At the G₀W₀@r2SCAN level, Rb2GeBr6 [Fm-3m] (start: r²SCAN) shows a minimum direct band gap Eg (G0W0 on r2SCAN) of 2.76 eV and an energy difference between the lowest direct and fundamental quasiparticle gaps (G₀W₀, r²SCAN starting point) of 0.00 eV.